- Zr4CoNi [I422]: DFT (PBEsol) elastic modulus C33 173.9 GPa, elastic modulus C44 29.49 GPa, Poisson's ratio (Voigt–Reuss–Hill average) 0.402, polycrystalline P-wave velocity 4.698 km s⁻¹, aggregate shear-wave velocity VS 1.906 km s⁻¹, θD from elastic constants 246.9 K
- CsK5P2 [P3m1, no. 156], in the RbK5P2 lattice: DFT (r2SCAN) elastic modulus C33 37.96 GPa, elastic modulus C44 4.91 GPa, Poisson's ratio (Voigt–Reuss–Hill average) 0.326, polycrystalline P-wave velocity 3.399 km s⁻¹, aggregate shear-wave velocity VS 1.728 km s⁻¹, θD from elastic constants 174.8 K